First-principles data

Si3Ge (P-4m2) with Sb on 12.5% of the Ge sites (1.5×10²¹ cm⁻³), ordered alloy, periodic array of neutral dopants, at the undoped r2SCAN lattice, no spin-orbit coupling
functional: HSE06 on r²SCAN geometries
remark: not checked against measurements
ε_F − ε_c for rigid undoped-host bands at matched electron concentration: 0.540 eV
DOS at the Fermi level in the rigid-band approximation (undoped host, same electron density): 6.8e+21 per eV per cm³

ZnO (hexagonal, P63mc) with 2.78% La occupancy on the Zn site (1.2×10²¹ cm⁻³), non-SOC calculation, ordered array of neutral impurities, host at its undoped r2SCAN lattice constants
functional: TASK on r²SCAN geometries
remark: not checked against measurements
E_F relative to the CB edge (undoped host, equal number of excess electrons, jellium countercharge): 1.150 eV

3C-SiC:Te (F-43m, 1.56% of Si sites, [Te] = 7.6×10²⁰ cm⁻³), non-SOC calculation, ordered array of neutral impurities, host at its undoped r2SCAN lattice constants
functional: HSE06 on r²SCAN geometries
remark: not checked against measurements
ε_F − ε_c for rigid undoped-host bands at matched electron concentration: 0.658 eV
DOS at the Fermi level in the rigid-band approximation (undoped host, same electron density): 3.9e+21 per eV per cm³

zinc-blende SiC (3C, F-43m) with 3.12% As substitution on the C sublattice (1.5×10²¹ dopants/cm³), non-SOC calculation, ordered array of neutral impurities, host at its undoped r2SCAN lattice constants
functional: LAK on r²SCAN geometries
remark: not checked against measurements; the Fermi level is uncertain
Fermi energy E_F above the conduction-band minimum (CBM): 0.531 eV

Si₃Ge (P-4m2) containing 1.5×10²¹ Te atoms/cm³ in place of 4.17% of the Si atoms, ordered alloy, periodic array of neutral dopants, site beside 2 Si and 2 Ge, at the undoped r2SCAN lattice, site symmetry mm2, no spin-orbit coupling
functional: TASK on r²SCAN geometries
remark: not checked against measurements; another form is close in energy, and other methods may prefer it; the sampled k-points may miss some valleys
E_F relative to the CB edge (undoped host, equal number of excess electrons, jellium countercharge): 0.822 eV

As-site-doped GaAs (F-43m) with 6.9×10²⁰ Se atoms per cm³ (3.12% of that sublattice), non-SOC calculation, ordered array of neutral impurities, host at its undoped r2SCAN lattice constants
functional: r²SCAN
remark: not checked against measurements; the sampled k-points may miss some valleys
Fermi energy E_F above the conduction-band minimum (CBM): 0.756 eV

InGaZnO₄ (space group R3m) doped with 3.1×10²¹ cm⁻³ Si on 25% of the In sites, Ga and Zn ordered into separate layers, periodic impurities in the neutral charge state, lattice vectors from r2SCAN before doping, SOC off
functional: LAK on r²SCAN geometries
remark: not checked against measurements
ε_F − ε_c for rigid undoped-host bands at matched electron concentration: 1.952 eV
DOS at the Fermi level in the rigid-band approximation (undoped host, same electron density): 3.4e+21 per eV per cm³

GaN in the P63mc structure containing 9.2×10²⁰ silicon impurities per cubic centimeter on 2.08% of the gallium lattice positions, non-SOC calculation, ordered array of neutral impurities, host at its undoped r2SCAN lattice constants
functional: LAK on r²SCAN geometries
remark: not checked against measurements
E_F relative to the CB edge (undoped host, equal number of excess electrons, jellium countercharge): 1.137 eV

β-Ga₂O₃ (space group C2/m) doped with 3.2×10²¹ cm⁻³ Br (5.56% substitution on the O sublattice), periodic array of neutral dopants, site beside 3 Ga (1 of them tetrahedral), at the undoped r2SCAN lattice, no spin-orbit coupling
functional: LAK on r²SCAN geometries
remark: not checked against measurements; forms that distort the whole host were lower
ε_F − ε_c for rigid undoped-host bands at matched electron concentration: 1.880 eV
DOS at the Fermi level in the rigid-band approximation (undoped host, same electron density): 3.6e+21 per eV per cm³

β-Ga₂O₃ (C2/m) containing Sn_Ga defects at 9.5×10²⁰ cm⁻³ (2.5% of all Ga sites), neutral dopants periodically arranged on sites with 6-fold oxygen coordination, undoped lattice constants from r2SCAN, SOC omitted
functional: LAK on r²SCAN geometries
remark: not checked against measurements
ε_F − ε_c for rigid undoped-host bands at matched electron concentration: 1.024 eV
DOS at the Fermi level in the rigid-band approximation (undoped host, same electron density): 1.7e+21 per eV per cm³

ZnO (hexagonal, P63mc) with 6.25% F occupancy on the O site (2.6×10²¹ cm⁻³), non-SOC calculation, ordered array of neutral impurities, host at its undoped r2SCAN lattice constants
functional: r²SCAN
remark: not checked against measurements
Fermi energy E_F above the conduction-band minimum (CBM): 1.729 eV

hexagonal SiC (4H, P6₃mc) with 1.0×10²¹ P atoms/cm³ occupying 2.08% of the Si positions, neutral impurity under periodic boundary conditions, cubic-like (k) site surrounded by 4 C, site-symmetry group 3m, cell held at the undoped r2SCAN lattice, without spin-orbit coupling
functional: LAK on r²SCAN geometries
remark: not checked against measurements; another form is close in energy, and other methods may prefer it
ε_F − ε_c for rigid undoped-host bands at matched electron concentration: 0.324 eV
DOS at the Fermi level in the rigid-band approximation (undoped host, same electron density): 6.7e+21 per eV per cm³

O-site-doped InGaZnO₄ (R3m, H/(H + O) = 1.56 at.%, N_H = 7.7×10²⁰ cm⁻³), crystal with Ga and Zn in separate layers, periodic array of neutral dopants, site beside 1 Ga and 3 Zn, at the undoped r2SCAN lattice, no spin-orbit coupling
functional: LAK on r²SCAN geometries
remark: not checked against measurements
ε_F − ε_c for rigid undoped-host bands at matched electron concentration: 0.971 eV
DOS at the Fermi level in the rigid-band approximation (undoped host, same electron density): 1.5e+21 per eV per cm³

ZnO (hexagonal, P63mc) with 2.78% Al occupancy on the Zn site (1.2×10²¹ cm⁻³), non-SOC calculation, ordered array of neutral impurities, host at its undoped r2SCAN lattice constants
functional: HSE06 on r²SCAN geometries
remark: not checked against measurements
Fermi energy E_F above the conduction-band minimum (CBM): 1.200 eV

Si3Ge (P-4m2) with Bi on 6.25% of the Ge sites (7.5×10²⁰ cm⁻³), ordered alloy, periodic array of neutral dopants, at the undoped r2SCAN lattice, no spin-orbit coupling
functional: HSE06 on r²SCAN geometries
remark: not checked against measurements; the sampled k-points may miss some valleys
Fermi energy E_F above the conduction-band minimum (CBM): 0.544 eV

In-site-doped InGaZnO₄ (R3m, Si/(Si + In) = 6.25 at.%, N_Si = 7.7×10²⁰ cm⁻³), Ga and Zn ordered into separate layers, periodic impurities in the neutral charge state, lattice vectors from r2SCAN before doping, SOC off
functional: LAK on r²SCAN geometries
remark: not checked against measurements
Fermi energy E_F above the conduction-band minimum (CBM): 0.966 eV